DFT results

PET-OMat-S (machine-learned potential) gives cubic Sc5AgSe8 [No. 216] a Poisson's ratio ν_H in the Hill approximation of 0.385, a longitudinal acoustic velocity (polycrystalline average) of 4.174 km/s, a speed of sound (shear waves, polycrystal) of 1.808 km/s and an elastic-constant Debye temperature T_D of 205.9 K.